Computed values

Within PBE+D3(BJ), Bi2Te2S (R-3m) (+1.6% biaxial strain in the (0001) plane, other dimensions held) is found to have a strain energy of 4.470 meV/atom and a mean in-plane normal stress in the tension-positive convention of 1.549 GPa.
Cd3HgS4 (P3m1) (-1% uniaxial strain along [11-20]) was studied in MACE-MPA-0+D3(BJ) (machine-learned potential), where its strain energy equals 0.259 meV/atom and its axial stress under uniaxial loading (tensile positive) equals -0.336 GPa.
Sc5InN6 (C2/m) (+0.8% biaxial strain in the (001) plane) was studied in PBE, where its strain energy equals 1.646 meV/atom and its mean in-plane normal stress in the tension-positive convention equals 2.933 GPa.
Within SevenNet-l3i5 (machine-learned potential), Ti4Nb2C3N3 (Pm) (+1.6% biaxial strain in the (001) plane) is found to have a strain energy of 7.653 meV/atom and a mean in-plane normal stress in the tension-positive convention of 7.242 GPa.